{"compound": "MgIn2As2", "space_group": "R-3m", "method": "r²SCAN with spin-orbit coupling", "E_inv (r2SCAN, negative for inverted bands) [eV]": 0.45}
{"compound": "Ba2NiPdO5", "space_group": "C2/m, monoclinic", "method": "r²SCAN+U", "crystal density [g cm⁻³]": 6.52, "energy relative to the most stable decomposition products [meV per atom]": 67}
{"compound": "ScFeAsTe", "space_group": "P3m1, trigonal", "method": "r²SCAN", "mean atomic volume [Å^3/atom]": 23.2}
{"compound": "Au5Ge3F", "space_group": "P1", "method": "GGA-PBEsol", "crystal density [g cm⁻³]": 12.08, "density of states at the Fermi energy [per eV per atom]": 0.29}
{"compound": "ScTi2Mn", "space_group": "F-43m, cubic", "method": "r²SCAN", "magnetization M [μB/atom]": 0.05}
{"compound": "V7Tc7Ni3Al4B14", "space_group": "Amm2", "system": "(111) surface, no spin", "method": "r²SCAN", "surface formation energy [J/m^2]": 2.45}
{"compound": "Lu3O4", "space_group": "C2/c", "method": "r²SCAN", "mean atomic volume [Å^3/atom]": 14.6}
{"compound": "GeTeS4", "space_group": "P1", "method": "r²SCAN+rVV10", "mean atomic volume [Å^3/atom]": 28.5}
{"compound": "Bi2IrSe5", "space_group": "C2/m", "method": "r²SCAN+rVV10", "mean atomic volume [Å^3/atom]": 25.5}
{"compound": "Ni2MnO2(BO3)", "space_group": "P21/m, monoclinic", "method": "r²SCAN+U", "mean atomic volume [Å^3/atom]": 9.4}
{"compound": "BiInTe3", "space_group": "P21/m, monoclinic", "method": "r²SCAN+rVV10", "calculated minimum direct band gap [eV]": 0.45}
{"compound": "VCo4", "space_group": "I4/m, tetragonal", "system": "double counting: fixed, bands: pbesol, kelvin: 600", "method": "PBEsol+DMFT at 600 K with a fixed double counting, paramagnetic", "calculated paramagnetic-phase band gap from dynamical mean-field theory [eV]": 0.0, "DMFT mass renormalization": 1.72, "DMFT electronic specific heat coefficient per formula unit [mJ/(mol K²)]": 39.1, "maximum single-axis long-lived local moment of the paramagnetic phase from DMFT [μB]": 0.44, "maximum instantaneous local moment along a single axis (DMFT) [μB]": 1.88}
{"compound": "S (sulfur)", "space_group": "P21, monoclinic", "method": "rev-vdW-DF2", "calculated minimum direct band gap [eV]": 2.13}
{"compound": "MgHg2CoTe4", "space_group": "I-42m, tetragonal", "method": "r²SCAN+rVV10", "mean atomic volume [Å^3/atom]": 32.1}
{"compound": "Cu2FeF6", "space_group": "P21/c, monoclinic", "method": "r²SCAN+U", "crystal density [g cm⁻³]": 4.68, "energy relative to the most stable decomposition products [meV per atom]": 16}
{"compound": "(20-21)-oriented V9In2Bi surface", "space_group": "P-3c1, trigonal", "method": "r²SCAN", "surface formation energy [J/m^2]": 1.79}